DFT results

Compound, Space group, System, measured, Functional, Remark, Result
triclinic NaNbOH3, No. 2, P = 9 GPa, -, r2SCAN meta-GGA, -, density of states within about 0.4 eV of the Fermi level 0.184 states/eV per atom
monoclinic AuAg7InBi, No. 6, -, -, DFT (PBEsol), -, density 11.00 g/cm³; mean distance to the nearest neighbour 2.857 Å; lattice constant a 4.125 Å; lattice constant b 3.919 Å; lattice constant c 12.09 Å; β of the conventional cell 99.71 °
tetragonal HfZrSe4, No. 115, P = 1 GPa, -, HSE06@PBE, -, calculated smallest direct gap 1.185 eV
monoclinic PbTiTa2Se8, No. 8, -, -, DFT (PBEsol), -, volume 26.5 Å³ per atom
rhombohedral CsTe2O6, No. 166, -, -, DFT (PBE), -, bulk modulus 100 GPa
epsilon-Ti2N, P42/mnm, -, -, DFT-LDA, -, density of states within about 0.2 eV of the Fermi level 0.476 states/eV per atom
trigonal Hg2SSe, No. 156, -, -, DFT (PBEsol), -, lowest optical phonon at the zone centre (negative if imaginary) 21.05 cm⁻¹
tetragonal ScSn2, No. 141, -, -, DFT-LDA, doubtful: it includes the strain energy of another functional's geometry, energy of formation -0.51 eV per atom
trigonal Pb3SeTe2, No. 156, -, -, DFT (PBE), -, density 5.988 g/cm³; mean distance to the nearest neighbour 3.013 Å; lattice constant a 4.481 Å; lattice constant c 15.24 Å; mean distance from the Pb site to its 4 nearest neighbours 3.145 Å
orthorhombic YB3O6 (yttrium metaborate), No. 72, (100) in-plane biaxial strain of -1.2%, -, r2SCAN meta-GGA, -, "hole mass (harmonic mean over directions) 2.357 m_e; energy relative to the unstrained cell 3.840 meV/atom; mean in-plane stress, positive in tension -5.365 GPa"
SrTiO3, Amm2, +1% biaxial strain in the (010) plane, -, rigid-ion Morse (force field), doubtful, "energy relative to the unstrained cell 2.609 meV/atom; mean in-plane stress, positive in tension 3.410 GPa"
FeAu2Ni4, R-3m, -, -, DFT (PBE), -, density of states within about 0.2 eV of the Fermi level 1.407 states/eV per atom; spin polarisation near the Fermi level -74.89 %; largest spin moment on one atom 2.861 μB
wurtzite aluminium nitride, -, P = 10 GPa, "AlN (P63mc) at ambient pressure: shear modulus 131 GPa (ceramic, average over several tests, plate impact tests), Young's modulus 320 GPa (ceramic, hot isostatically pressed), C12 149 GPa, C13 99 GPa; AlN (wurtzite, P63mc) at ambient pressure: C11 410 GPa (300 K)", DFT (PBEsol), -, shear modulus (Hill average) 117.3 GPa; Young's modulus (Hill average) 302.6 GPa; elastic constant C11 417.7 GPa; elastic constant C12 180.5 GPa; elastic constant C13 149.0 GPa
rhombohedral Ta2Si4C5, No. 166, -, -, rVV10, -, density of states within about 0.4 eV of the Fermi level 0.183 states/eV per atom
rock-salt ThC, Fm-3m, -, -, LDA (VWN), -, density of states within about 0.2 eV of the Fermi level 0.503 states/eV per atom; mean Fermi velocity 4.070 10⁵ m/s
In3Ga4Sb2As5, R3m, -, -, PET-OMAD-S (machine-learned potential), -, energy of formation -0.17 eV per atom